DFT results

* Eu<sub>3</sub>Ni<sub>4</sub>Ga<sub>4</sub> in I-43m, cubic: r2SCAN meta-GGA net magnetic moment 0.00 μB/atom
* MnPd<sub>2</sub>Cu in Fm-3m, cubic: r2SCAN meta-GGA net magnetic moment 1.16 μB/atom
* Sr<sub>3</sub>Co<sub>2</sub>O<sub>4</sub>Cl<sub>2</sub> in I4/mmm, tetragonal: r2SCAN+U net magnetic moment 0.00 μB/atom
* ZrTi2GaC in P4/mmm: r2SCAN meta-GGA net magnetic moment 0.20 μB/atom
* UCu4Ag in F-43m: r2SCAN meta-GGA net magnetic moment 0.00 μB/atom
* CrFeRuSi in F-43m: r2SCAN meta-GGA net magnetic moment 0.00 μB/atom
* Rh<sub>2</sub>VGe in Cmcm, orthorhombic: r2SCAN meta-GGA net magnetic moment 0.00 μB/atom
* NaAc₂USe₆ in R3, no. 146: r2SCAN+rVV10 net magnetic moment 0.00 μB/atom
* Fr<sub>2</sub>KMo<sub>3</sub>F<sub>12</sub> in R-3m, rhombohedral: r2SCAN+U net magnetic moment 0.17 μB/atom
* Zr<sub>2</sub>ZnGa<sub>3</sub> in R-3m, rhombohedral: r2SCAN meta-GGA net magnetic moment 0.08 μB/atom
* Gd<sub>3</sub>Bi<sub>5</sub>O<sub>12</sub> in I-43m, cubic: r2SCAN meta-GGA net magnetic moment 0.35 μB/atom
* BaLa<sub>2</sub>CuO<sub>5</sub> in I4/mcm, tetragonal: r2SCAN meta-GGA net magnetic moment 0.00 μB/atom; vs experiment: BaLa2CuO5 (La 422-phase, tetragonal P4/mbm): saturation moment per atom 0.95 μB (per Cu atom)
* Ti<sub>5</sub>TaAl<sub>4</sub> in P4/mmm, tetragonal: r2SCAN meta-GGA net magnetic moment 0.11 μB/atom
* Ce<sub>3</sub>Ti<sub>2</sub>N<sub>6</sub> in I4/mmm, tetragonal: r2SCAN meta-GGA net magnetic moment 0.00 μB/atom
* VNi<sub>4</sub>Zn<sub>3</sub> in P4/mmm, tetragonal: r2SCAN meta-GGA net magnetic moment 0.00 μB/atom
* RbK3Os2O6 in P-3: r2SCAN meta-GGA net magnetic moment 0.00 μB/atom
* Cs<sub>3</sub>ReCl<sub>8</sub> in P6<sub>3</sub>mc, hexagonal: r2SCAN+rVV10 net magnetic moment 0.17 μB/atom
* Cs<sub>3</sub>PaNp<sub>2</sub>S<sub>6</sub> in C2/m, monoclinic: r2SCAN+rVV10 net magnetic moment 0.00 μB/atom
* ScMgTi in P4/nmm, tetragonal: r2SCAN meta-GGA net magnetic moment 0.00 μB/atom
* TlSrMn<sub>2</sub>Br<sub>8</sub> in P-3, trigonal: r2SCAN+U+rVV10 net magnetic moment 0.75 μB/atom
* KCdNpCl<sub>6</sub> in P-31c, trigonal: r2SCAN+rVV10 net magnetic moment 0.44 μB/atom
* Ni3Co2Se8 in C2/m: r2SCAN meta-GGA net magnetic moment 0.00 μB/atom
* YFe<sub>2</sub> in I4<sub>1</sub>/amd, tetragonal: r2SCAN meta-GGA net magnetic moment 1.25 μB/atom; vs experiment: YFe2 (phase not stated): saturation moment per atom 1 μB (crystalline compound, not amorphous)
* K₅UBr₈ in I4̄, no. 82: r2SCAN+U net magnetic moment 0.21 μB/atom